Computed values

Si_C defect near the polar-face SiO<sub>2</sub>/4H-SiC interface, 3.0 Å inside 4H-SiC from interface 2, where its C face (000-1) meets SiO<sub>2</sub>, site bonded to 4 Si by TASK (remark: one site in one model; one charge is only metastable; includes a wider rearrangement of the stack; the same calculation in HSE06 missed its lab check) => ε(+2/+1) − E<sub>VBM</sub>, 4H-SiC -0.35 eV